Calculated properties

When Mo growth on Mo(111) by thermal ALD, half-cycle A: Mo(C6H6)2, half-cycle B: O3 (doses: 10 Pa for 2 s then 100 Pa for 10 s, with 5 s purges) is calculated with a mean-field microkinetic model on r2SCAN+rVV10//rev-vdW-DF2 (worse than guessing on published processes) (remark: this model missed its lab check; the growth of metal is probably false, as such processes give oxides; the model has no sink for the precursor's carbon, so any that stays limits growth; saturation is unsure, as dense layers rebuild the surface; no growth of Mo, with solid MoO2 favoured; that may be false, as this functional puts deposition too far uphill; the lack of growth may be false, as a ligand can't leave in the model), the net Mo growth per cycle at 100 °C is 0.00 atoms/nm² and the net Mo growth per cycle at 200 °C is 0.00 atoms/nm².